compound & space group & case & theory & remark & result & expt. \\
\hline
K2RuI6 & Fm-3m & - & HSE12s & - & magnetic moment 0.22 μB/atom & - \\
rock-salt YN & Fm-3m & - & MS-B86bl & - & formation energy -1.66 eV/atom & formation enthalpy = -71.5 kcal/mol (fcc, 298 K) \\
trigonal BaAlSnH & P3m1 & - & AM05 & doubtful: it includes the strain energy of another functional's geometry & formation energy -0.56 eV/atom & - \\
monoclinic Cu$_{6}$TiIn & P2$_{1}$/m & 2 + 2 superlattice & HISS & - & density of states within about 0.4 eV of the Fermi level 0.298 states/eV per atom & - \\
Pd2TeSeS2 & P21 & 2 + 2 superlattice & GGA-PBEsol & - & mean distance from Se to its 3 nearest neighbours 2.384 Å; mean distance from Te to its 3 nearest neighbours 2.541 Å & - \\
tetragonal Sc$_{2}$Pt$_{2}$Pd$_{2}$ZnCd & P-4m2 & 2 + 2 superlattice & r²SCAN & - & density 11.02 g/cm³; mean distance to the nearest neighbour 2.788 Å; lattice constant a 4.202 Å; lattice constant c 14.86 Å; mean distance from Zn to its 12 nearest neighbours 2.829 Å; mean distance from Cd to its 12 nearest neighbours 2.892 Å & - \\
tetragonal ordered Cd$_{0.5}$Hg$_{0.5}$Se & P-4m2 & 2 + 2 superlattice & Stillinger-Weber (force field) & - & shear modulus (Hill average) 24.48 GPa; Young's modulus (Hill average) 63.56 GPa; Poisson's ratio (Hill average) 0.298; longitudinal speed of sound in a polycrystal 3.488 km/s; transverse speed of sound in a polycrystal 1.869 km/s; elastic Debye temperature 204.9 K & - \\
SrH$_{2}$S$_{2}$ & - & isolated sheet & rVV10 & - & formation energy -0.98 eV/atom & - \\
rhombohedral Zr$_{3}$Ta$_{3}$AlIr & R32 & 2 + 2 superlattice & MACE-MPA-0 (machine-learned potential) & - & volume 18.7 Å³/atom & - \\
monoclinic ordered InSe$_{0.5}$S$_{0.5}$ & P2/m & 1 + 1 superlattice & PBEsol+D3(BJ) & - & hole mass (harmonic mean over directions) 0.467 m_e & - \\
tetragonal TaOF$_{2}$ & P4/mmm & - & r²SCAN & - & lattice constant a 4.074 Å; lattice constant c 3.857 Å; density 6.094 g/cm³; mean distance to the nearest neighbour 1.983 Å; mean distance from Ta to its 6 nearest neighbours 2.001 Å & - \\
SiS2 & - & sheet & r2SCAN+D3(BJ) & - & calculated smallest direct gap 2.422 eV & - \\
orthorhombic BeCu$_{2}$SiSe$_{4}$ & Amm2 & - & r²SCAN & - & density of states within about 0.4 eV of the Fermi level 0.158 states/eV per atom & - \\
PdAg2Au2 & Pmmm & 1 + 1 superlattice & GGA-PBEsol & - & formation energy -0.08 eV/atom & - \\
tetragonal FrCsPtH$_{2}$ & I4mm & 3 + 3 superlattice & r²SCAN & doubtful & hole mass (harmonic mean over directions) 2.618 m_e & - \\
monoclinic ZrPtSSe$_{3}$ & Cm & - & r2SCAN+rVV10 & doubtful: it includes the strain energy of another functional's geometry & formation energy -1.00 eV/atom & - \\
tetragonal LaYPt$_{4}$Ga$_{4}$ & P4/nmm & 2 + 2 superlattice & GGA-PBEsol & - & volume 18.5 Å³/atom & - \\
tetragonal ZrNb$_{2}$Mn & P4/mmm & - & BEEF-vdW & - & formation energy 0.02 eV/atom & - \\
Ti2Pd2SiGe & Pmc21 & 4 + 4 superlattice & r²SCAN & - & formation energy -0.81 eV/atom & - \\
Ni2AlB2 & Cmmm & - & PET-OMat-S (machine-learned potential) & - & formation energy -0.20 eV/atom & - \\
orthorhombic Mg$_{2}$YSiGe & Cmmm & 1 + 1 superlattice & r²SCAN & - & formation energy -0.46 eV/atom & - \\
tetragonal TiTaBi & P4/nmm & - & WC & - & calculated band gap 0.00 eV & - \\
trigonal Sc$_{2}$BiSb & P3m1 & 4 + 4 superlattice & GGA-PBEsol & doubtful: differences from other cells or methods may come from unequal k-meshes, smearings or other settings & density of states within about 0.4 eV of the Fermi level 0.286 states/eV per atom & - \\
rhombohedral NbVRu$_{3}$Ge$_{2}$ & R3m & 1 + 1 superlattice & TM & - & density of states within about 0.4 eV of the Fermi level 0.191 states/eV per atom & - \\
tetragonal MgZrCo$_{2}$Ni$_{2}$ & P-4m2 & 2 + 2 superlattice & GGA-PBEsol & - & formation energy -0.33 eV/atom & - \\
B2 PdAl & Pm-3m & - & MS2 & - & formation energy -0.91 eV/atom & PdAl (phase not stated): formation enthalpy = -185 kJ/mol \\
Hf2ZrScNb4 & Cmm2 & 2 + 2 superlattice & optB86b-vdW & - & density of states within about 0.4 eV of the Fermi level 1.498 states/eV per atom & - \\
SnPbSb2O4ICl & Cm & 2 + 2 superlattice & LDA & - & hole mass (harmonic mean over directions) 1.184 m_e & - \\
trigonal CaMg$_{2}$S$_{3}$ & P-3m1 & - & HSE & - & lattice constant a 3.789 Å; lattice constant c 9.291 Å; density 2.657 g/cm³; mean distance to the nearest neighbour 2.651 Å; mean distance from S to its 6 nearest neighbours 2.682 Å & - \\
Mg4Ru2CuAg & P4/mmm & 3 + 3 superlattice & GGA-PBEsol & - & density of states within about 0.4 eV of the Fermi level 0.499 states/eV per atom & - \\
orthorhombic Mo$_{4}$Co$_{2}$CuNi & Pmm2 & 1 + 1 superlattice & AM05 & - & calculated band gap 0.00 eV & - \\
tetragonal Fe$_{4}$RbKSe$_{4}$ & P4/nmm & 2 + 2 superlattice & GGA-PBEsol & - & density 5.428 g/cm³; mean distance to the nearest neighbour 2.628 Å; lattice constant a 3.697 Å; lattice constant c 29.72 Å; mean distance from K to its 20 nearest neighbours 3.701 Å; mean distance from Rb to its 20 nearest neighbours 3.788 Å & - \\